Calculated properties

monoclinic NiNaO2 by r2SCAN+U and HSE06 => ε_s 9
β-Cu3Ti by DFT (r2SCAN) => intraband plasma frequency Ω_p 3.8 eV, square root of the mean-square Fermi velocity 0.33 ×10⁶ m/s, D(E_F) including both spins 0.64 per eV per atom, electron-phonon interaction constant λ_el-ph 0.34, transport e-ph coupling strength (λ_tr) 0.37, phonon energy ħω where cumulative λ_tr(ω) reaches λ_tr/2 17 meV
tetragonal perovskite RuSrO3 in I4/mcm, No. 140 by DFT (r2SCAN) (remark: has imaginary modes; may be too low, without LO-TO splitting) => high-frequency edge of the phonon DOS 663 cm-1
MoO3 in Pc, No. 7 by r2SCAN and r2SCAN+rVV10 => largest linear electro-optic coefficient 36.1 pm/V, maximum n³r 453 pm/V, largest electro-optic n³r normalised to the permittivity along the field 24.0 pm/V
Ag2CdGeTe3Se in Cm, at 300 K by r2SCAN+rVV10 => phonon frequency below which 50% of the heat is carried for a grain size of 100 nm 33 cm-1, phonon frequency below which 90% of the heat is carried for a grain size of 100 nm 85 cm-1
β-Ga2Se3 in Cc by DFT (r2SCAN) => highest longitudinal-optic (LO) polar mode frequency 298 cm-1
PbAc3Ga5O14 in P321, at 600 K by DFT (r2SCAN) => a-axis phonon thermal conductivity κ_ph 0.93 W/(m K), κ_L along b 0.93 W/(m K), LTC along the c-axis 1.2 W/(m K)
C15 YIr2 in Fd-3m by DFT (r2SCAN) => energy below which phonons contribute half of the electrical resistivity at 77 K 11 meV
Au4Tl2S3 in Pmmn, No. 59 by DFT (r2SCAN) => ν of the strongest IR band 308 cm-1, integrated IR intensity (strongest peak) 310 km/mol, summed IR intensity ΣI_IR 958 km/mol, highest longitudinal-optic (LO) polar mode frequency 364 cm-1
VAs2 in C2/m by r2SCAN + SOC (remark: The undoped crystal's own electrons and holes change the coefficient by 10 μV/K or more up to 10²¹ per cm³ at 300 K, up to 10²¹ at 600 K and up to 10²¹ at 900 K, and the second set's often at heavier doping and lower temperature too. Those values, of which some even have their sign reversed, hang on the overlap, and on giving electrons and holes the same relaxation time. r2SCAN can close a real gap. HSE06 gives these bands no gap) => intrinsic conductivity per unit relaxation time (σ/τ) along the best-conducting principal axis at T = 300 K 42 ×10¹⁸ per Ω m s, intrinsic conductivity per unit relaxation time (σ/τ) along the best-conducting principal axis at T = 600 K 50 ×10¹⁸ per Ω m s, intrinsic conductivity per unit relaxation time (σ/τ) along the best-conducting principal axis at T = 900 K 58 ×10¹⁸ per Ω m s, undoped electrical conductivity over relaxation time along the second principal axis at 300 K 24 ×10¹⁸ per Ω m s, undoped electrical conductivity over relaxation time along the second principal axis at 600 K 29 ×10¹⁸ per Ω m s, undoped electrical conductivity over relaxation time along the second principal axis at 900 K 35 ×10¹⁸ per Ω m s
Al2Sr3Ge2 in Immm, No. 71 by DFT (r2SCAN) => average frequency weighted by the Sr partial VDOS 103 cm-1, average frequency weighted by the Al partial VDOS 242 cm-1, average frequency weighted by the Ge partial VDOS 128 cm-1
WSrON2 in Pca2_1, No. 29 by DFT (r2SCAN) => mean on-site interatomic force constant (IFC) for Sr 103 N/m, mean on-site interatomic force constant (IFC) for W 604 N/m, mean on-site interatomic force constant (IFC) for O 173 N/m, mean on-site interatomic force constant (IFC) for N 293 N/m